First-principles data

W4Se5Te3 in No. 156
functional: MS2
remark: doubtful: it includes the strain energy of another functional's geometry
ΔE_f: -0.37 eV/atom

PtTeCl2 in No. 2, free-standing 2D crystal, number of layers: 1
functional: r2SCAN+rVV10
electron effective mass: 0.86 m0

Cd2Zn2S3Te in No. 160
functional: Stillinger-Weber (force field)
C44: 26.21 GPa
Poisson's ratio from the Hill-averaged bulk and shear moduli: 0.327
polycrystalline longitudinal sound velocity: 5.068 km/s
v_t (polycrystal): 2.568 km/s
Debye temperature from elastic wave velocities: 296.9 K

MgHfBi in No. 139, Cd replacing Mg (Cd_Mg), with 10% cadmium
functional: optB88-vdW
near-Fermi-level density of states (DOS, window half-width ≈ 0.4 eV): 0.445 states/eV per atom

beta-MoGe2
functional: r2SCAN+SOC
near-Fermi-level density of states (DOS, window half-width ≈ 0.2 eV): 0.156 states/eV per atom
average band velocity magnitude at E_F: 4.182 10⁵ m/s

MnC4N6 in No. 136, B replacing C (B_C), with 12.5% boron
functional: vdW-DF2
remark: not the ground state
total spin magnetic moment of the cell: 9 μB
maximum atom-resolved spin moment: 4.419 μB

Hf5Pd3(110) surface in No. 123, 6.9 Å thick layer
functional: DFT-r2SCAN
E_surf: 1.89 J m-2

HfTaSe2Te2 in No. 10
functional: optB86b-vdW
near-Fermi-level density of states (DOS, window half-width ≈ 0.4 eV): 0.436 states/eV per atom